| Compound | System | Functional | Remark | Result |
|---|---|---|---|---|
| alpha-GaN | Fe-on-Ga substitution paired with a Sn-on-Ga substitution, net spin moment: 5 μB for charge +1, 4 μB for charge 0, metastable defect configuration for charge 0 | r2SCAN meta-GGA | such barriers missed their lab check, and real ones can be far lower | classical electron capture barrier at charge +1 from the configuration coordinate diagram 0.00 eV; Marcus activation energy for electron capture by the defect in charge state +1 0.01 eV; classical h⁺ capture barrier (CCD curve crossing, q_initial = 0) 1.27 eV; Marcus barrier for hole capture in charge state 0 1.37 eV |
| beta-Si3N4 | Hf-on-Si substitution paired with a vacant N site, N site surrounded by 3 Si atoms averaging 1.73 Å away, m_tot(q = -1) = 0 μB, m_tot(q = -2) = 1 μB, q = -2 not in its ground-state configuration | DD-r2SCAN | such barriers missed their lab check, and real ones can be far lower | classical electron capture barrier at charge -1 from the configuration coordinate diagram 0.19 eV; Marcus activation energy for electron capture by the defect in charge state -1 0.17 eV |
| 4H-SiC | vacant Si site paired with an interstitial O atom, at the h site of Si, total magnetic moment 0 μ_B for q = 0 and 1 μ_B for q = -1 | HISS | the same atoms are lower as another defect; the spin is unsure; may be a broken-symmetry spin state; from an extrapolated curve; such barriers missed their lab check, and real ones can be far lower | classical h⁺ capture barrier (CCD curve crossing, q_initial = -1) 2.36 eV |
| diamond cubic Si | Ga substitutional paired with a Sn substitutional, total magnetic moment 0 μB for q = +1 and 1 μB for q = 0 | HSE06 hybrid DFT | one charge would lose its carrier to a band; from an extrapolated curve; such barriers missed their lab check, and real ones can be far lower | classical electron capture barrier at charge +1 from the configuration coordinate diagram 2.45 eV |